First-principles data

r2SCAN run on intermetallic PdCd2In in P63cm, spin-restricted finished: atomic volume = 20.2 Å3/atom
r2SCAN, from the Fermi surface run on intermetallic Nb4Ni3 in P6/mmm finished: mean plasma frequency = 4.40 eV